Computed values

1. La₂ScInO₆ in Fm-3m: r2SCAN (remark: doubtful) hole effective mass (harmonic mean over directions) 0.812 m₀
2. Al₂PAs in P-4m2: PBEsol θD^el 442.9 K
3. Ta₂W₃Ge₂Si₈ in Fmm2, under biaxial strain of +3% in the (001) plane, other dimensions fixed: PBEsol electronic density of states near the Fermi level (within about 0.4 eV) 0.265 states/eV per atom, strain energy per atom 36.44 meV atom⁻¹, average in-plane normal stress (+ tensile, − compressive) 12.91 GPa
4. PtNiGeSi in Pm, -2% biaxial strain in the (010) plane: PBE electronic density of states near the Fermi level (within about 0.2 eV) 0.352 states/eV per atom, strain energy per atom 7.150 meV atom⁻¹, average in-plane normal stress (+ tensile, − compressive) -4.041 GPa